Calculations on polar orthorhombic Hf0.5Zr0.5O2 (space group 29) with a cation-site Ti fraction of 25% (zero external stress, one Hf12Zr12Ti8O64 SQS supercell, one domain, index 1 for the long axis and 3 for the polar axis, pointing along P relative to fluorite) with PBEsol (remark: not checked against measurements) yield an elastic stiffness coefficient c11 (Voigt notation) of 243 GPa, an elastic stiffness coefficient c22 (Voigt notation) of 354 GPa, an elastic stiffness coefficient c33 (Voigt notation) of 350 GPa, an elastic stiffness coefficient c23 (Voigt notation) of 106 GPa, an elastic stiffness coefficient c13 (Voigt notation) of 54 GPa and an elastic stiffness coefficient c12 (Voigt notation) of 82 GPa.
Calculations on B-doped wurtzite Ga0.75Sc0.25N with B on 4.17% of cation sites (0 GPa, Ga34Sc12B2N48 quasirandom supercell, single configuration, one polar domain) with PBEsol (remark: not checked against measurements) yield an elastic stiffness coefficient c11 (Voigt notation) of 292 GPa, an elastic stiffness coefficient c12 (Voigt notation) of 139 GPa, an elastic stiffness coefficient c13 (Voigt notation) of 118 GPa, an elastic stiffness coefficient c33 (Voigt notation) of 257 GPa and an elastic stiffness coefficient c44 (Voigt notation) of 79 GPa.
With PBEsol, we obtain for wz-GaN with Sc on 41.7% of all cation sites, ordered into alternate cation layers along c (fully relaxed Ga28Sc20N48 supercell, single-domain) (remark: not checked against measurements) an elastic stiffness coefficient c11 (Voigt notation) of 265 GPa, an elastic stiffness coefficient c12 (Voigt notation) of 123 GPa, an elastic stiffness coefficient c13 (Voigt notation) of 118 GPa, an elastic stiffness coefficient c33 (Voigt notation) of 220 GPa and an elastic stiffness coefficient c44 (Voigt notation) of 57 GPa.
Calculations on Ga-doped wurtzite Al0.67Sc0.33N with Ga on 16.7% of cation sites ((0001) film, biaxial strain ε = 0%, one Al24Sc16Ga8N48 quasirandom cell, no domain walls) with r²SCAN (remark: not checked against measurements) yield an elastic stiffness coefficient c11 (Voigt notation) of 305 GPa, an elastic stiffness coefficient c12 (Voigt notation) of 146 GPa, an elastic stiffness coefficient c13 (Voigt notation) of 128 GPa, an elastic stiffness coefficient c33 (Voigt notation) of 220 GPa and an elastic stiffness coefficient c44 (Voigt notation) of 96 GPa.
With r²SCAN, we obtain for wurtzite AlN with 16.7% Ca and 16.7% Ti on the cation sublattice ((0001) film, biaxial strain ε = +1%, one Al32Ca8Ti8N48 quasirandom cell, no domain walls) (remark: not checked against measurements) an elastic stiffness coefficient c11 (Voigt notation) of 277 GPa, an elastic stiffness coefficient c12 (Voigt notation) of 123 GPa, an elastic stiffness coefficient c13 (Voigt notation) of 108 GPa, an elastic stiffness coefficient c33 (Voigt notation) of 224 GPa and an elastic stiffness coefficient c44 (Voigt notation) of 90 GPa.
With LDA, we obtain for wurtzite GaN with 12.5% Ca and 12.5% Zr on the cation sublattice (0 GPa, Ga36Ca6Zr6N48 quasirandom supercell, single configuration, one polar domain) (remark: not checked against measurements) an elastic stiffness coefficient c11 (Voigt notation) of 269 GPa, an elastic stiffness coefficient c12 (Voigt notation) of 135 GPa, an elastic stiffness coefficient c13 (Voigt notation) of 115 GPa, an elastic stiffness coefficient c33 (Voigt notation) of 243 GPa and an elastic stiffness coefficient c44 (Voigt notation) of 71 GPa.
Calculations on ZrO2 (polar orthorhombic, Pca2_1) co-doped with Gd on 3.12% and Sc on 3.12% of cation sites, with charge-compensating vacancies on 1.56% of the O sublattice (zero external stress, one Zr30GdScO63 SQS supercell, one domain, index 1 for the long axis and 3 for the polar axis, pointing along P relative to fluorite) with HSE06 (remark: not checked against measurements) yield an elastic stiffness coefficient c11 (Voigt notation) of 336 GPa, an elastic stiffness coefficient c22 (Voigt notation) of 389 GPa, an elastic stiffness coefficient c33 (Voigt notation) of 389 GPa, an elastic stiffness coefficient c23 (Voigt notation) of 130 GPa, an elastic stiffness coefficient c13 (Voigt notation) of 102 GPa and an elastic stiffness coefficient c12 (Voigt notation) of 133 GPa.
Calculations on O-substituted wurtzite AlN (anion-site fraction 12.5%) with compensating cation vacancies (cation-site fraction 4.17%) (fully relaxed Al46N42O6 supercell, single-domain) with HSE06 (remark: not checked against measurements) yield an elastic stiffness coefficient c11 (Voigt notation) of 367 GPa, an elastic stiffness coefficient c12 (Voigt notation) of 128 GPa, an elastic stiffness coefficient c13 (Voigt notation) of 104 GPa, an elastic stiffness coefficient c33 (Voigt notation) of 345 GPa and an elastic stiffness coefficient c44 (Voigt notation) of 113 GPa.
With PBEsol, we obtain for wurtzite Al0.75Sc0.25N with 8.33% Ca and 8.33% Ti on the cation sublattice (0 GPa, Al28Sc12Ti4Ca4N48 quasirandom supercell, single configuration, one polar domain) (remark: not checked against measurements) an elastic stiffness coefficient c11 (Voigt notation) of 268 GPa, an elastic stiffness coefficient c12 (Voigt notation) of 145 GPa, an elastic stiffness coefficient c13 (Voigt notation) of 127 GPa, an elastic stiffness coefficient c33 (Voigt notation) of 179 GPa and an elastic stiffness coefficient c44 (Voigt notation) of 89 GPa.
With r²SCAN, we obtain for Ga-doped wurtzite Al0.67Sc0.33N with Ga on 8.33% of cation sites ((0001) film, biaxial strain ε = +2%, one Al28Sc16Ga4N48 quasirandom cell, no domain walls) (remark: not checked against measurements) an elastic stiffness coefficient c11 (Voigt notation) of 291 GPa, an elastic stiffness coefficient c12 (Voigt notation) of 134 GPa, an elastic stiffness coefficient c13 (Voigt notation) of 126 GPa, an elastic stiffness coefficient c33 (Voigt notation) of 170 GPa and an elastic stiffness coefficient c44 (Voigt notation) of 113 GPa.
With LDA, we obtain for wurtzite ZnO with Ca on 8.33% of the cation sites ((0001) film at -2% biaxial strain, one quasi-random Zn44Ca4O48 cell, single domain) (remark: not checked against measurements) an elastic stiffness coefficient c11 (Voigt notation) of 209 GPa, an elastic stiffness coefficient c12 (Voigt notation) of 139 GPa, an elastic stiffness coefficient c13 (Voigt notation) of 130 GPa, an elastic stiffness coefficient c33 (Voigt notation) of 247 GPa and an elastic stiffness coefficient c44 (Voigt notation) of 31 GPa.
With PBEsol, we obtain for polar orthorhombic (Pca21) Hf0.5Zr0.5O2 with Mn on 9.38% of the cation sites and compensating vacancies on 4.69% of the O sites (stress-free, one quasi-random Zr15Hf14Mn3O61 cell, single domain, axis 1 the long one and 3 along the polarization as counted from fluorite) (remark: not checked against measurements) an elastic stiffness coefficient c11 (Voigt notation) of 313 GPa, an elastic stiffness coefficient c22 (Voigt notation) of 342 GPa, an elastic stiffness coefficient c33 (Voigt notation) of 341 GPa, an elastic stiffness coefficient c23 (Voigt notation) of 119 GPa, an elastic stiffness coefficient c13 (Voigt notation) of 109 GPa and an elastic stiffness coefficient c12 (Voigt notation) of 133 GPa.
With PBEsol, we obtain for polar o-Hf0.5Zr0.5O2 with 3.12% of the cations replaced by Mg and 1.56% of the O sites left vacant as compensation (ε_biax = +1%, (111) film, one Zr16Hf15MgO63 SQS, monodomain, axes: 1 long, 3 along P (P = 0 in fluorite)) (remark: not checked against measurements) an elastic stiffness coefficient c11 (Voigt notation) of 324 GPa, an elastic stiffness coefficient c22 (Voigt notation) of 366 GPa, an elastic stiffness coefficient c33 (Voigt notation) of 368 GPa, an elastic stiffness coefficient c23 (Voigt notation) of 119 GPa, an elastic stiffness coefficient c13 (Voigt notation) of 97 GPa and an elastic stiffness coefficient c12 (Voigt notation) of 122 GPa.
With PBEsol, we obtain for vacancy-compensated, anion-doped Pca2₁ Hf0.5Zr0.5O2 with N on 3.12% of anion sites and 1.56% of O sites empty (zero external stress, one Hf16Zr16O61N2 SQS supercell, one domain, index 1 for the long axis and 3 for the polar axis, pointing along P relative to fluorite) (remark: not checked against measurements) an elastic stiffness coefficient c11 (Voigt notation) of 379 GPa, an elastic stiffness coefficient c22 (Voigt notation) of 383 GPa, an elastic stiffness coefficient c33 (Voigt notation) of 386 GPa, an elastic stiffness coefficient c23 (Voigt notation) of 132 GPa, an elastic stiffness coefficient c13 (Voigt notation) of 119 GPa and an elastic stiffness coefficient c12 (Voigt notation) of 151 GPa.
With r²SCAN+rVV10, we obtain for polar orthorhombic HfO2 (space group 29) with a cation-site Ce fraction of 6.25% (ε_biax = -3%, (001) film, one Hf30Ce2O64 SQS, monodomain, axes: 1 long, 3 along P (P = 0 in fluorite)) (remark: not checked against measurements) an elastic stiffness coefficient c11 (Voigt notation) of 487 GPa, an elastic stiffness coefficient c22 (Voigt notation) of 416 GPa, an elastic stiffness coefficient c33 (Voigt notation) of 447 GPa, an elastic stiffness coefficient c23 (Voigt notation) of 170 GPa, an elastic stiffness coefficient c13 (Voigt notation) of 160 GPa and an elastic stiffness coefficient c12 (Voigt notation) of 225 GPa.
With r²SCAN+rVV10, we obtain for polar o-ZrO2 with 6.25% of the cations replaced by Sc and 1.56% of the O sites left vacant as compensation (ε_biax = 0%, (001) film, one Zr30Sc2O63 SQS, monodomain, axes: 1 long, 3 along P (P = 0 in fluorite)) (remark: not checked against measurements) an elastic stiffness coefficient c11 (Voigt notation) of 364 GPa, an elastic stiffness coefficient c22 (Voigt notation) of 380 GPa, an elastic stiffness coefficient c33 (Voigt notation) of 378 GPa, an elastic stiffness coefficient c23 (Voigt notation) of 127 GPa, an elastic stiffness coefficient c13 (Voigt notation) of 112 GPa and an elastic stiffness coefficient c12 (Voigt notation) of 145 GPa.
Calculations on polar o-ZrO2 with 3.12% of the cations replaced by Zn and 1.56% of the O sites left vacant as compensation (ε_biax = -2%, (001) film, one Zr31ZnO63 SQS, monodomain, axes: 1 long, 3 along P (P = 0 in fluorite)) with PBEsol (remark: not checked against measurements) yield an elastic stiffness coefficient c11 (Voigt notation) of 403 GPa, an elastic stiffness coefficient c22 (Voigt notation) of 360 GPa, an elastic stiffness coefficient c33 (Voigt notation) of 385 GPa, an elastic stiffness coefficient c23 (Voigt notation) of 142 GPa, an elastic stiffness coefficient c13 (Voigt notation) of 131 GPa and an elastic stiffness coefficient c12 (Voigt notation) of 182 GPa.
With PBEsol, we obtain for B-doped wurtzite GaN with B on 12.5% of cation sites (0 GPa, Ga42B6N48 quasirandom supercell, single configuration, one polar domain) (remark: not checked against measurements) an elastic stiffness coefficient c11 (Voigt notation) of 372 GPa, an elastic stiffness coefficient c12 (Voigt notation) of 134 GPa, an elastic stiffness coefficient c13 (Voigt notation) of 101 GPa, an elastic stiffness coefficient c33 (Voigt notation) of 402 GPa and an elastic stiffness coefficient c44 (Voigt notation) of 101 GPa.
With LDA, we obtain for polar orthorhombic (Pca21) ZrO2 with Ba on 6.25% of the cation sites and compensating vacancies on 3.12% of the O sites (stress-free, one quasi-random Zr30Ba2O62 cell, single domain, axis 1 the long one and 3 along the polarization as counted from fluorite) (remark: not checked against measurements) an elastic stiffness coefficient c11 (Voigt notation) of 356 GPa, an elastic stiffness coefficient c22 (Voigt notation) of 316 GPa, an elastic stiffness coefficient c33 (Voigt notation) of 321 GPa, an elastic stiffness coefficient c23 (Voigt notation) of 105 GPa, an elastic stiffness coefficient c13 (Voigt notation) of 114 GPa and an elastic stiffness coefficient c12 (Voigt notation) of 139 GPa.
With LDA, we obtain for polar orthorhombic (Pca21) ZrO2 with Nb on 12.5% of the cation sites and N on 6.25% of the anion sites (zero external stress, one Zr28Nb4O60N4 SQS supercell, one domain, index 1 for the long axis and 3 for the polar axis, pointing along P relative to fluorite) (remark: not checked against measurements) an elastic stiffness coefficient c11 (Voigt notation) of 406 GPa, an elastic stiffness coefficient c22 (Voigt notation) of 399 GPa, an elastic stiffness coefficient c33 (Voigt notation) of 389 GPa, an elastic stiffness coefficient c23 (Voigt notation) of 139 GPa, an elastic stiffness coefficient c13 (Voigt notation) of 130 GPa and an elastic stiffness coefficient c12 (Voigt notation) of 164 GPa.
Calculations on HfO2 (polar orthorhombic, Pca2_1) co-doped with La on 6.25% and Gd on 6.25% of cation sites, with charge-compensating vacancies on 3.12% of the O sublattice (zero external stress, one Hf28La2Gd2O62 SQS supercell, one domain, index 1 for the long axis and 3 for the polar axis, pointing along P relative to fluorite) with HSE06 (remark: not checked against measurements; the polar phase is strongly distorted) yield an elastic stiffness coefficient c11 (Voigt notation) of 337 GPa, an elastic stiffness coefficient c22 (Voigt notation) of 386 GPa, an elastic stiffness coefficient c33 (Voigt notation) of 388 GPa, an elastic stiffness coefficient c23 (Voigt notation) of 133 GPa, an elastic stiffness coefficient c13 (Voigt notation) of 107 GPa and an elastic stiffness coefficient c12 (Voigt notation) of 138 GPa.
Calculations on wurtzite AlN with 8.33% Mg and 8.33% Ti on the cation sublattice ((0001) film, biaxial strain ε = +1%, one Al40Mg4Ti4N48 quasirandom cell, no domain walls) with r²SCAN+rVV10 (remark: not checked against measurements) yield an elastic stiffness coefficient c11 (Voigt notation) of 352 GPa, an elastic stiffness coefficient c12 (Voigt notation) of 130 GPa, an elastic stiffness coefficient c13 (Voigt notation) of 114 GPa, an elastic stiffness coefficient c33 (Voigt notation) of 282 GPa and an elastic stiffness coefficient c44 (Voigt notation) of 117 GPa.
Calculations on w-AlN:(Zn,O) with Zn substituting 8.33% of cations and O substituting 8.33% of anions (0 GPa, Al44Zn4N44O4 quasirandom supercell, single configuration, one polar domain) with r²SCAN+rVV10 (remark: not checked against measurements) yield an elastic stiffness coefficient c11 (Voigt notation) of 382 GPa, an elastic stiffness coefficient c12 (Voigt notation) of 136 GPa, an elastic stiffness coefficient c13 (Voigt notation) of 108 GPa, an elastic stiffness coefficient c33 (Voigt notation) of 371 GPa and an elastic stiffness coefficient c44 (Voigt notation) of 112 GPa.
Calculations on Zr-doped wurtzite AlN with Zr on 6.25% of cation sites and charge-compensating vacancies on 2.08% of cation sites ((0001) film, biaxial strain ε = +3%, one Al44Zr3N48 quasirandom cell, no domain walls) with r²SCAN (remark: not checked against measurements) yield an elastic stiffness coefficient c11 (Voigt notation) of 321 GPa, an elastic stiffness coefficient c12 (Voigt notation) of 102 GPa, an elastic stiffness coefficient c13 (Voigt notation) of 108 GPa, an elastic stiffness coefficient c33 (Voigt notation) of 237 GPa and an elastic stiffness coefficient c44 (Voigt notation) of 126 GPa.